Calculated properties

We ran GGA-PBE on a neutral molybdenum-on-titanium antisite defect in MoTiSi2 (space group Pmn2_1) (32-atom cell, from the pure elements) and found that its formation energy is 1.0 eV.